We ran DFT (r2SCAN) on SnNb2O6 in C2/c and found that its computed smallest direct gap is 2.053 eV.

We ran HSEsol on the (010) surface of CaH2PbO2Br2 in Cm, no. 8 (7.8 Å thick film) and found that its computed smallest direct gap is 4.341 eV.

When the (11-20) surface of Li2SrSe2 in P-3m1, no. 164 (10.7 Å thick film) is calculated with hybrid DFT (HSE06), the computed smallest direct gap is 3.539 eV.

We ran hybrid DFT (HSE06) on the (100) surface of Li2SrSnSe4 in I-42m, no. 121 (10.5 Å thick film) and found that its computed smallest direct gap is 2.929 eV.